First-principles data

In3GaP4 (P1), neutral In vacancy (site 2 of 3), 32-atom cell; PBE+D3(BJ) (remark: doubtful: the moment doesn't fit the electron count, so bands are partly filled on this k-mesh); net μ_spin per cell 0.688 μ_B; largest local magnetic moment (spin contribution) 0.077 μ_B
In2GaAl3P6 (No. 8), Va_{P}^0 (site 4 of 4), calculated in a cell of 36 atoms; r2SCAN (remark: doubtful); net μ_spin per cell 0.444 μ_B; largest local magnetic moment (spin contribution) 0.053 μ_B
In4AsP3 (No. 215), Va_{P}^0, calculated in a cell of 32 atoms; PBEsol+D3 (remark: doubtful: the moment doesn't fit the electron count, so bands are partly filled on this k-mesh); net μ_spin per cell 0.779 μ_B; largest local magnetic moment (spin contribution) 0.029 μ_B
InAlN2 (No. 156), Va_{Al}^0, calculated in a cell of 36 atoms; PBEsol (remark: doubtful: the moment doesn't fit the electron count, so bands are partly filled on this k-mesh); net μ_spin per cell 2.821 μ_B; largest local magnetic moment (spin contribution) 0.408 μ_B
Sc2ZnSnO6 (No. 146), N_{O} (site 2 of 2), doped with 16.7% nitrogen; r2SCAN; net μ_spin per cell 1 μ_B; largest local magnetic moment (spin contribution) 0.557 μ_B
Ca2ZnP2 (No. 139), Na_{Ca}, 1/10 substitution; mBJ (remark: doubtful); net μ_spin per cell 0.341 μ_B; largest local magnetic moment (spin contribution) 0.038 μ_B
Sc2InN3 (No. 164), Hg_{In}, in-plane biaxial strain of +3%, (0001) orientation (pseudocubic {111}), 1-in-4 substitution; LDA (remark: doubtful); net μ_spin per cell 0.483 μ_B; largest local magnetic moment (spin contribution) 0.048 μ_B
Zn2InAl3O8 (No. 8), Va_{Al}^0 (site 2 of 3), calculated in a cell of 28 atoms; PBEsol; net μ_spin per cell 2.998 μ_B; largest local magnetic moment (spin contribution) 0.380 μ_B